Computed values

Compound  Symmetry  Functional  Result
MgIn2Se4  P-1  r²SCAN+rVV10  hole mass (at 5° from [110]) 0.81 m_e; hole mass (at 3° from [1−10]) 0.94 m_e; hole mass (normal to the ab plane) 32 m_e
Pt3Fr2S4  Fmmm  r²SCAN+rVV10  hole mass (along b) 1.4 m_e; hole mass (along c) 1.9 m_e; hole mass (along a) 2.5 m_e
Ca4TcN5  I4  r2SCAN meta-GGA  hole mass (in the ab plane) 4.7 m_e; hole mass (along c) 3.7 m_e
Mn2Na2GeS6  C2/m  r2SCAN meta-GGA  hole mass (at 4° from a) 1.9 m_e; hole mass (along b) 5.5 m_e; hole mass (at 4° from the normal to the ab plane) 13 m_e